DFT results

beta-Ga2O3 (C2/m), Ta on Ga's site, charge +2, on the Ga site with 6 O at 1.94 to 2.07 Å; r2SCAN meta-GGA (remark: such values missed their lab check, which had only other elements); Ga 2p ΔBE (initial state, defective minus perfect crystal, 2-atom average at 3.1 Å from the defect center) 0.99 eV; Ga 2p ΔBE (initial state, defective minus perfect crystal, 2-atom average at 3.2 Å from the defect center) 0.84 eV; Ga 2p binding energy shift from the defect-free crystal in the initial-state approximation, for one atom 3.4 Å from the defect centre (lower value of 2 site types at this distance) 0.69 eV; mean Ga 2p BE shift vs. defect-free bulk in the initial-state approximation (3 atoms 3.4 Å from the defect centre, higher-valued of 2 groups at this distance) 0.90 eV
CuAu-I ordered In$_{0.5}$Ga$_{0.5}$As (P$\bar{4}$m2, no. 115), arsenic self-interstitial, q = +1, mostly random alloy modeled by alternating In/Ga (001) layers; r2SCAN meta-GGA (remark: such values missed their lab check, which had only other elements; one k-point can split like atoms by about 0.3 eV); initial-state Ga 2p BE shift vs. pristine bulk (one atom, 1.1 Å from defect center) 0.14 eV; initial-state In 3d BE shift vs. pristine bulk (one atom, 3.7 Å from defect center) 0.35 eV; In 3d ΔBE (initial state, defective minus perfect crystal, 2-atom average at 4.1 Å from the defect center) 0.41 eV; initial-state Ga 2p BE shift vs. pristine bulk (one atom, 4.2 Å from defect center) 0.08 eV; In 3d binding energy shift from the defect-free crystal in the initial-state approximation, for one atom 4.3 Å from the defect centre (lower value of 2 site types at this distance) 0.14 eV; initial-state ΔE$_{B}$(In 3d) w.r.t. perfect crystal (one atom at r = 4.3 Å from defect center, higher-valued of 2 site types at this r) 0.20 eV
wurtzite GaN (P6$_{3}$mc, no. 186), substitutional magnesium impurity at the gallium site next to a nitrogen monovacancy, net charge 0 e; r2SCAN meta-GGA (remark: such values missed their lab check, which had only other elements); initial-state Ga 2p BE shift vs. pristine bulk (one atom, 2.4 Å from defect center) 0.59 eV; Ga 2p ΔBE (initial state, defective minus perfect crystal, 2-atom average at 2.5 Å from the defect center) 0.60 eV; Ga 2p ΔBE (initial state, defective minus perfect crystal, 3-atom average at 4.0 Å from the defect center) -0.14 eV
InGaZnO4 (P2/m), Al on Zn's site, Ga and Zn ordered in rows, charge +1; r2SCAN meta-GGA (remark: such values missed their lab check, which had only other elements); initial-state Ga 2p core-level binding energy shift relative to the pristine crystal, averaged over 4 atoms at 3.3 Å from the defect center (lower value of 2 inequivalent site types at that distance) 0.41 eV; mean Ga 2p BE shift vs. defect-free bulk in the initial-state approximation (2 atoms 3.3 Å from the defect centre, higher-valued of 2 groups at this distance) 0.53 eV; initial-state Zn 2p core-level binding energy shift relative to the pristine crystal, averaged over 2 atoms at 3.3 Å from the defect center (lower value of 2 inequivalent site types at that distance) 0.35 eV; initial-state ΔE$_{B}$(Zn 2p) w.r.t. perfect crystal (one atom at r = 3.3 Å from defect center, higher-valued of 2 site types at this r) 0.47 eV; initial-state In 3d BE shift vs. pristine bulk (one atom, 3.5 Å from defect center) 0.30 eV